Task: estimate the PET-OMAD-S (machine-learned potential) result for a substitutional Ge impurity at the As site (next to 3 Mg and 1 Sn) in MgSnAs2 (space group R3m) (1 in 14).
Answer: substitutional energy 1.7 eV

Q: What does DFT-r2SCAN give for Au substituting for Zn in Cd3ZnSe4 (space group P-43m) (1 in 4)?
A: The substitutional energy is 2.6 eV.

Q: What does MACE-MPA-0 (machine-learned potential) give for a substitutional As impurity at the Te site (site 2 of 2) in ordered In0.25Ga0.75Te0.5S0.5 (space group P3m1) (1 in 8) (remark: doubtful: it includes the strain energy of another functional's geometry)?
A: The substitutional energy is 0.9 eV.

Task: estimate the DFT-r2SCAN result for O substituting for N (site 1 of 8) in SiGe5N8 (space group Pm) (1 in 16).
Answer: substitutional energy -0.1 eV

Q: What does DFT-r2SCAN give for a substitutional Bi impurity at the Ge site (next to 3 Ge and 1 Si) in Ge3Si2C (space group P3m1) (1 in 12)?
A: The substitutional energy is 2.0 eV.

Task: estimate the SevenNet-l3i5 (machine-learned potential) result for N substituting for O (site 1 of 4) in BaSrTi2O6 (space group Amm2) (1 in 18).
Answer: substitutional energy 5.0 eV

Task: estimate the DFT-r2SCAN result for a substitutional Hf impurity at the Sc site in C14 ScOs2 (1 in 12).
Answer: substitutional energy 0.0 eV

Q: What does DFT-PBE give for a substitutional Cl impurity at the Br site in Cs2SnBr2I4 (space group I4/mmm) (1 in 8)?
A: The substitutional energy is -0.3 eV.

Q: What does DFT (LDA) give for a substitutional Mo impurity at the Ta site in WC-type tantalum carbide (space group P-6m2) (1 in 18)?
A: The substitutional energy is 0.1 eV.

Task: estimate the MACE-MPA-0 (machine-learned potential) result for a substitutional Zn impurity at the Al site (site 1 of 3) in MoAl5 (space group P6322) (1 in 30).
Answer: substitutional energy 0.2 eV

Q: What does DFT-PBE give for a substitutional Hg impurity at the In site in indium sulfide (space group R-3c) (1 in 12) (remark: doubtful: it includes the strain energy of another functional's geometry)?
A: The substitutional energy is 2.4 eV.

Task: estimate the DFT-PBEsol result for a substitutional Zr impurity at the Ta site in TiTaC2 (space group R-3m) (1 in 7).
Answer: substitutional energy -0.1 eV

Task: estimate the AM05 result for a substitutional Al impurity at the Zn site in copper zinc silicon selenide (space group I-4) (1 in 4) (remark: doubtful: it includes the strain energy of another functional's geometry).
Answer: substitutional energy 0.9 eV

Task: estimate the DFT-PBE result for a substitutional Au impurity at the Ag site in Pt2AgZn (space group P4/mmm) (1 in 8).
Answer: substitutional energy 0.0 eV

Q: What does DFT-PBE give for Zr substituting for Ti in TiAl (space group P-6m2) (1 in 18) (remark: doubtful: it includes the strain energy of another functional's geometry)?
A: The substitutional energy is 0.1 eV.

Task: estimate the DFT-PBE result for a substitutional Al impurity at the Si site (next to 5 Si, 1 Ta and 4 W) in TaW3Si8 (space group Fmmm) (1 in 16).
Answer: substitutional energy 0.3 eV

Task: estimate the rVV10 result for Au substituting for Ge in GeSb2STe3 (space group R3m) (1 in 4).
Answer: substitutional energy 0.7 eV

Q: What does optB88-vdW give for a substitutional Pb impurity at the Al site (next to 4 Al, 5 Ta and 3 Ti) in TiTaAl2 (space group C2/m) (1 in 18) (remark: doubtful: it includes the strain energy of another functional's geometry)?
A: The substitutional energy is 2.3 eV.

Q: What does WC give for a substitutional F impurity at the O site (site 3 of 6) in La3YO6 (space group P3m1) (1 in 18) (remark: doubtful: it includes the strain energy of another functional's geometry)?
A: The substitutional energy is 0.8 eV.

Q: What does DFT-PBE give for B substituting for C in V3CN2 (space group P-3m1) (1 in 4)?
A: The substitutional energy is 0.3 eV.

Q: What does rVV10 give for a substitutional Br impurity at the Te site (site 2 of 3) in ordered PtTe1.75S0.25 (space group P3) (1 in 21)?
A: The substitutional energy is 0.3 eV.

Task: estimate the PET-OMat-S (machine-learned potential) result for a substitutional Mg impurity at the Sc site in YScIn2N4 (space group R-3m) (1 in 4).
Answer: substitutional energy 2.8 eV

Task: estimate the DFT-r2SCAN result for a substitutional As impurity at the Sn site in ordered Si0.5Ge0.25Sn0.25 (space group R3m) (1 in 7) (remark: doubtful).
Answer: substitutional energy 0.1 eV

Q: What does PBE+D3(BJ) give for a substitutional Mo impurity at the W site in TaWSe4 (space group P-6m2) (1 in 4)?
A: The substitutional energy is -0.4 eV.

Task: estimate the r2SCAN+D3(BJ)-ATM result for a substitutional vanadium impurity at the Se site in trigonal K1.5Na0.5SeO4 (1 in 6).
Answer: substitutional energy -3.8 eV

Task: estimate the DFT-PBEsol result for a substitutional P impurity at the S site in NaCl-type scandium monosulfide (1 in 16).
Answer: substitutional energy 0.5 eV

Q: What does DFT-PBE give for Si substituting for Ga in GaAl3O6 (space group R3) (1 in 4)?
A: The substitutional energy is 1.5 eV.

Q: What does DFT-PBEsol give for a substitutional Al impurity at the Sn site (next to 3 S and 3 Se) in ordered SnS1.25Se0.75 (space group R3m) (1 in 8)?
A: The substitutional energy is -0.6 eV.

Task: estimate the DFT-PBEsol result for Ge substituting for In in In2GaAl3N6 (space group P31m) (1 in 6) (remark: doubtful: it includes the strain energy of another functional's geometry).
Answer: substitutional energy 0.3 eV

Q: What does DFT-PBEsol give for a substitutional Si impurity at the Ge site in LaAl2Ge2 (space group P-3m1) (1 in 12) (remark: doubtful: it includes the strain energy of another functional's geometry)?
A: The substitutional energy is 0.2 eV.

Q: What does r2SCAN+D3(BJ) give for a substitutional As impurity at the Se site (site 2 of 3) in ordered TiS0.5Se1.5 (space group P3m1) (1 in 12)?
A: The substitutional energy is 1.7 eV.

Task: estimate the MACE-MPA-0 (machine-learned potential) result for a substitutional Ga impurity at the Mn site in manganese sulfide (space group R-3m) (1 in 14).
Answer: substitutional energy 0.3 eV